Formula & Space group & Case & Method & Remark & Result & observed \\
\hline
K2NbBiO6 & Fm-3m, No. 225 & - & SevenNet-l3i5 (machine-learned potential) & - & bulk modulus 126 GPa & - \\
wurtzite LiF & P63mc & -1% biaxial strain in the (11-20) plane & PBE & - & calculated band gap Eg 7.79 eV & unstrained LiF (NaCl structure, Fm-3m): band gap 13.6 eV \\
Ir2TlPb2 & P-3m1, No. 164 & +2.4% axial strain in the [0001] direction & PBEsol & - & average transverse strain -1.058 % & - \\
SnGe10Si & Pm & - & PET-OMAD-S (machine-learned potential) & - & bulk modulus 62 GPa & - \\
CdMnTe2 & P3m1, No. 156 & - & r2SCAN & not the ground state & highest spin magnetic moment among all atomic sites 4.313 μ_B & - \\
Na3VAs2Cl2 & Fmm2, No. 42 & - & GW (G0W0 from PBE) & - & calculated band gap Eg 2.06 eV & - \\
Hf3Zr4Ge & Pmm2, No. 25 & - & PBE & - & volume 22.0 Å³ per atom & - \\
Sr2FeVO6 & P4/mmm, No. 123 & 16 GPa & PBEsol & - & volume 10.2 Å³ per atom & - \\
L10 NiFe & - & -4.5% biaxial strain in (001), no Poisson relaxation & PBEsol & - & calculated band gap Eg 0.00 eV & - \\
AlGe2TaO6 & Fm-3m, No. 225 & 8 GPa & LDA & - & calculated smallest valence-to-conduction band gap at the same k-point 1.974 eV & - \\
yellow thallium monoiodide & - & - & rev-vdW-DF2 & - & formation enthalpy -0.86 eV per atom & formation enthalpy -29.7 kcal/mol (298 K) \\
AuCu & Pmmn, No. 59 & - & PW91+SOC & - & electronic density of states near the Fermi level (within about 0.2 eV) 0.278 states/eV per atom; Fermi velocity averaged over the Fermi surface 10.05 10⁵ m/s & - \\
zinc-blende tin monocarbide & - & - & BLYP & - & calculated band gap Eg 0.26 eV & - \\
Co4GeSi3 & R3 & +3% biaxial strain in the (10-10) plane & PET-OMat-S+D3(BJ) (machine-learned potential) & - & volume 11.3 Å³ per atom & - \\
NbMo2ReS8 & P3m1, No. 156 & biaxially strained by +3% in the (0001) plane & rev-vdW-DF2 & doubtful & highest spin magnetic moment among all atomic sites 0.197 μ_B & - \\
Na6SiWO8 & P2, No. 3 & +1% biaxial strain in (100), no Poisson relaxation & r2SCAN0 & - & calculated band gap Eg 5.56 eV & - \\